Task: estimate the a photodiode's simulation (drift-diffusion, with HSE06's gap and carriers and r2SCAN+rVV10's spectrum) result for ordered ZnSiAs0.5P1.5 (No. 5).
Answer: bandwidth-efficiency product 0.00 GHz

Q: What does a photodiode's simulation (drift-diffusion, with HSE06's gap and carriers and r2SCAN's spectrum) give for BiSbS3 (No. 62)?
A: The bandwidth-efficiency product is 0.00 GHz and the quantum efficiency at 980 nm is 0.00 %.

Q: What does a photodiode's simulation (drift-diffusion, with HSE06's gap and carriers and r2SCAN+rVV10's spectrum) give for ZnIn2SeS3 (No. 10)?
A: The bandwidth-efficiency product is 0.00 GHz and the quantum efficiency at 980 nm is 0.00 %.

Q: What does a photodiode's simulation (drift-diffusion, with HSE06's gap and carriers and r2SCAN+rVV10's spectrum) give for K2CeAg2S4 (No. 12)?
A: The bandwidth-efficiency product is 0.00 GHz and the quantum efficiency at 850 nm is 0.00 %.

Q: What does a photodiode's simulation (drift-diffusion, with HSE06's gap and carriers and r2SCAN+rVV10's spectrum) give for ZrSe3 (No. 11)?
A: The bandwidth-efficiency product is 0.00 GHz.

Q: What does a photodiode's simulation (drift-diffusion, with HSE06's gap and AMSET on r2SCAN's bands) give for Ba2Sr5B4S13 (No. 15)?
A: The bandwidth-efficiency product is 0.00 GHz and the quantum efficiency at 355 nm is 0.00 %.

Task: estimate the a photodiode's simulation (drift-diffusion, with HSE06's gap and AMSET on r2SCAN's bands) result for LiGe2N3 (Cmc21).
Answer: bandwidth-efficiency product 0.00 GHz and quantum efficiency at 355 nm 0.00 %

Q: What does a photodiode's simulation (drift-diffusion, with HSE06's gap and AMSET on r2SCAN's bands) give for ordered ZnGe0.5Si0.5N2 (No. 4)?
A: The bandwidth-efficiency product is 0.00 GHz and the quantum efficiency at 405 nm is 0.00 %.

Q: What does a photodiode's simulation (drift-diffusion, with HSE06's gap and carriers and r2SCAN+rVV10's spectrum) give for SrAu2GeS4 (No. 23)?
A: The bandwidth-efficiency product is 0.00 GHz and the quantum efficiency at 850 nm is 0.00 %.

Task: estimate the a photodiode's simulation (drift-diffusion, with HSE06's gap and AMSET on r2SCAN's bands) result for β-NaVO3 (Pnma).
Answer: bandwidth-efficiency product 0.00 GHz and quantum efficiency at 266 nm 0.00 %

Q: What does a photodiode's simulation (drift-diffusion, with HSE06's gap and AMSET on r2SCAN's bands) give for calcite-type GaBO3 (R-3c)?
A: The bandwidth-efficiency product is 0.00 GHz and the quantum efficiency at 213 nm is 0.00 %.

Q: What does a photodiode's simulation (drift-diffusion, with HSE06's gap and AMSET on r2SCAN's bands) give for NaBO2 (No. 167)?
A: The bandwidth-efficiency product is 0.00 GHz and the quantum efficiency at 248 nm is 0.00 %.

Task: estimate the a photodiode's simulation (drift-diffusion, with HSE06's gap and AMSET on r2SCAN's bands) result for anti-PbCl2-type Cs2Se.
Answer: bandwidth-efficiency product 0.00 GHz and quantum efficiency at 670 nm 0.00 %

Task: estimate the a photodiode's simulation (drift-diffusion, with HSE06's gap and carriers and r2SCAN+rVV10's spectrum) result for K4Au6S5 (No. 190).
Answer: bandwidth-efficiency product 0.00 GHz and quantum efficiency at 850 nm 0.00 %

Q: What does a photodiode's simulation (drift-diffusion, with HSE06's gap and carriers and r2SCAN's spectrum) give for CaZrN2 (No. 166)?
A: The bandwidth-efficiency product is 0.00 GHz.

Task: estimate the a photodiode's simulation (drift-diffusion, with HSE06's gap and carriers and r2SCAN+rVV10's spectrum) result for Cs2WSe4 (No. 62).
Answer: bandwidth-efficiency product 0.00 GHz

Q: What does a photodiode's simulation (drift-diffusion, with HSE06's gap and AMSET on r2SCAN's bands) give for KInTe2 (No. 140)?
A: The bandwidth-efficiency product is 0.00 GHz and the quantum efficiency at 670 nm is 0.00 %.

Task: estimate the a photodiode's simulation (drift-diffusion, with HSE06's gap and AMSET on r2SCAN's bands) result for ordered Sc0.25Al0.75N (No. 38).
Answer: bandwidth-efficiency product 0.00 GHz and quantum efficiency at 670 nm 0.00 %

Task: estimate the a photodiode's simulation (drift-diffusion, with HSE06's gap and AMSET on r2SCAN's bands) result for NaCaBiF6 (No. 143).
Answer: bandwidth-efficiency product 0.00 GHz and quantum efficiency at 355 nm 0.00 %

Q: What does a photodiode's simulation (drift-diffusion, with HSE06's gap and carriers and r2SCAN+rVV10's spectrum) give for monoclinic GaTe (No. 12)?
A: The bandwidth-efficiency product is 0.00 GHz and the quantum efficiency at 940 nm is 0.00 %.

Q: What does a photodiode's simulation (drift-diffusion, with HSE06's gap and AMSET on r2SCAN's bands) give for ZnAlON (No. 26)?
A: The bandwidth-efficiency product is 0.00 GHz and the quantum efficiency at 355 nm is 0.00 %.

Task: estimate the a photodiode's simulation (drift-diffusion, with HSE06's gap and carriers and r2SCAN+rVV10's spectrum) result for BaAu2GeS4 (I222).
Answer: bandwidth-efficiency product 0.00 GHz and quantum efficiency at 850 nm 0.00 %

Q: What does a photodiode's simulation (drift-diffusion, with HSE06's gap and AMSET on r2SCAN's bands) give for HfSi2O6 (No. 15)?
A: The bandwidth-efficiency product is 0.00 GHz and the quantum efficiency at 248 nm is 0.00 %.

Q: What does a photodiode's simulation (drift-diffusion, with HSE06's gap and AMSET on r2SCAN's bands) give for AlCl3 (No. 12)?
A: The bandwidth-efficiency product is 0.00 GHz and the quantum efficiency at 193 nm is 0.00 %.